DFT results

Task: estimate the DFT-r2SCAN result for a Pb atom occupying an Al lattice site (6-fold site) in AlGaMgO4 (space group Cm, no. 8) (1 of 8 replaced).
Answer: net spin moment of the cell 1 μB and largest spin moment on one atom 0.188 μB

Q: What does DFT-PBEsol give for Bi2Sr2O2S3 (space group C2/m, no. 12)?
A: The transverse speed of sound in a polycrystal is 2.045 km/s and the elastic Debye temperature is 241.7 K.

Q: What does DFT (LDA) give for a neutral C antisite on the N site in NiCsC2N2Br (space group I4/mmm, no. 139) (28-atom supercell) (remark: doubtful: the moment doesn't fit the electron count, so bands are partly filled on this k-mesh)?
A: The net spin moment of the cell is 2.7 μB and the largest spin moment on one atom is 1.342 μB.

Task: estimate the DFT-PBEsol result for Sc3La2 (space group R-3m, no. 166).
Answer: elastic constant C33 83.50 GPa, elastic constant C44 28.66 GPa, Poisson's ratio (Hill average) 0.229, longitudinal speed of sound in a polycrystal 3.945 km/s, transverse speed of sound in a polycrystal 2.338 km/s and elastic Debye temperature 256.4 K

Q: What does DFT-HSE06 give for Sn5Se4(010) surface (space group P21/c, no. 14) (11.4 Å thick film)?
A: The electron affinity is 4.10 eV.

Q: What does WC give for MgVO3 (space group Cmcm)?
A: The largest spin moment on one atom is 0.975 μB.

Task: estimate the DFT-PBEsol result for a Co atom occupying a Si lattice site (site 3 of 4) in GeSi3 (space group P-4m2, no. 115) (1 of 24 replaced).
Answer: substitution energy 1.48 eV

Task: estimate the DFT-r2SCAN result for GaAl2N3 (space group Immm, no. 71).
Answer: density 5.315 g/cm³, mean distance to the nearest neighbour 2.025 Å and mean distance from N to its 6 nearest neighbours 2.051 Å

Task: estimate the DFT-HSE06 result for the neutral H interstitial in Al5AsSb4 (space group I-4, no. 82) (40-atom host supercell, chemical potentials taken from the elemental phases) (remark: doubtful: it includes the strain energy of another functional's geometry).
Answer: defect formation energy 1.80 eV

Task: estimate the SCAN result for TiLi2K2Se4 (space group C222, no. 21) (remark: doubtful: it includes the strain energy of another functional's geometry).
Answer: energy of formation -1.43 eV per atom

Q: What does DFT-PBEsol give for a Ni atom occupying a Pd lattice site (next to 6 In and 3 U) in InPdU (space group P-62m, no. 189) (16.7% Ni doping)?
A: The lattice constant a is 7.143 Å, the lattice constant c is 4.182 Å, the mean distance from the doped site to its 9 nearest neighbours is 2.780 Å and the change in volume per atom is -1.534 %.

Q: What does DFT-r2SCAN give for InScYN3 (space group P4/nmm, no. 129)?
A: The volume is 13.0 Å³ per atom.

Q: What does r²SCAN+D3(BJ)-ATM give for a neutral Hf vacancy in HfTa5N6 (space group P-3m1) (48-atom cell, from the pure elements)?
A: The defect formation energy is 2.16 eV.

Task: estimate the GAM result for a neutral Fe monovacancy (site 4 of 4) in CoFe7 (space group R-3m, no. 166) (32-atom host supercell, Co-rich regime) (remark: doubtful: it includes the strain energy of another functional's geometry).
Answer: defect formation energy 2.60 eV

Q: What does DFT-r2SCAN give for Ni2PdCoFe2(100) surface (space group C2/m, no. 12) (7.5 Å thick film)?
A: The work function is 4.25 eV.

Task: estimate the DFT-HSE06 result for AgYOSe(11-20) surface (space group R-3m, no. 166) (9.9 Å thick film).
Answer: mean distance to the nearest neighbour 2.367 Å, distance between the film's outermost nuclei 9.309 Å and shortest distance between two atoms 2.133 Å